DFT results

## (010) NiPdSn4 surface in P21/c, No. 14, film thickness 13.9 Å
DFT (PBEsol) results
surface energy: 0.80 J/m²

## (100) IrNb4Ti4 surface in I4/mmm, No. 139, film thickness 9.6 Å
DFT (PBEsol) results
surface energy: 2.15 J/m²

## (10-10) AuPdSb2 surface in P-3m1, No. 164, film thickness 7.4 Å
DFT (PBEsol) results
surface energy: 0.65 J/m²

## (11-20) CsIrS2 surface in P63/mmc, No. 194, film thickness 9.4 Å
MS1 results
remark: doubtful: it includes the strain energy of another functional's geometry
surface energy: 0.55 J/m²

## (11-20) LuNaSe2 surface in R-3m, No. 166, film thickness 10.0 Å
r2SCAN meta-GGA results
surface energy: 0.83 J/m²

## (100) CoFe2Ni3 surface in Cmmm, No. 65, film thickness 6.9 Å
MACE-MPA-0 (machine-learned potential) results
surface energy: 2.52 J/m²

## (110) RhTi3Zn2 surface in P4mm, No. 99, film thickness 4.4 Å
r2SCAN+D3(BJ) results
surface energy: 2.19 J/m²

## (100) As3Ba2Ta surface in Cmcm, No. 63, film thickness 19.2 Å
HSE06 hybrid DFT results
remark: doubtful: it includes the strain energy of another functional's geometry
surface energy: 0.56 J/m²